Computed values

trigonal Al$_{5}$InAsSb$_{5}$ (space group P3m1, No. 156) by SevenNet-l3i5 (machine-learned potential) → cell volume per atom 30.2 Å³ per atom
CoAl2SeO8 (space group Cmmm), on the lattice of CoAl2TeO8 by hybrid DFT (HSE06) → theoretical band-gap energy 1.77 eV
tetragonal SnNiRhLaSb (space group P4/nmm, No. 129), -3% isotropic strain within the (100) plane by PBEsol+DMFT → theoretical band-gap energy 0.00 eV
orthorhombic MgCd$_{2}$Se$_{3}$ (space group Immm, No. 71) by SCAN+rVV10 → E$_{f}$ -0.85 eV/atom
tetragonal Zr$_{2}$LaNaO$_{6}$ (space group P4/mmm, No. 123) by DFT-PBEsol (remark: doubtful) → direction-averaged hole mass m$_{h}$ (harmonic mean) 1.653 m_0
triclinic C$_{9}$H$_{7}$N$_{5}$ (space group P$\bar{1}$, No. 2), at 3 GPa by rVV10 → m$_{e}$* 2.76 m_0
monoclinic Au$_{2}$BiLuBa$_{2}$Te$_{6}$ (space group C2/m, No. 12) by HISS+SOC → theoretical minimum direct band gap 0.988 eV, direction-averaged hole mass m$_{h}$ (harmonic mean) 0.354 m_0
orthorhombic GaRhMn (space group Pnma, No. 62) by DFT-PBEsol (remark: not the ground state; without LO-TO splitting) → top zone-centre optical mode 285 cm^-1
tetragonal WGe$_{2}$ (space group I4/mmm, No. 139), +3.6% isotropic strain within the (001) plane by MS0 → cell volume per atom 15.7 Å³ per atom
trigonal Sn$_{2}$Pd$_{2}$AgNi (space group P3m1, No. 156) by DFT (r2SCAN) → DOS within ~0.2 eV of E$_{F}$ 0.314 states/eV per atom
Ba2Co3Sb2O2 (space group I4/mmm) by DFT-PBEsol (remark: doubtful) → largest on-site spin moment 1.711 μ_B
NiAs-type ZrTe by DFT-PBEsol (remark: doubtful) → average Fermi velocity 3.273 10⁵ m/s
tetragonal ZnPb$_{2}$MgSe$_{4}$ (space group I$\bar{4}$, No. 82) by PET-OMat-S (machine-learned potential) (remark: without LO-TO splitting) → top zone-centre optical mode 252 cm^-1
Sr2Pd4As3 (space group I-4m2), at 6 GPa by DFT (LDA) → DOS within ~0.2 eV of E$_{F}$ 0.474 states/eV per atom
HfVMoGa4 (space group I-4m2) by MS0 → DOS within ~0.2 eV of E$_{F}$ 0.495 states/eV per atom
C6H2B2Cl2O4 (space group P-1), at 2 GPa by rVV10 (remark: doubtful) → direction-averaged hole mass m$_{h}$ (harmonic mean) 1.451 m_0